BaCu2O2 (I41/amd, tetragonal), shear strain of +4.5% between the [001] and [100] directions; DFT-PBEsol; energy relative to the unstrained structure: 1.735 meV/atom; shear stress: 0.778 GPa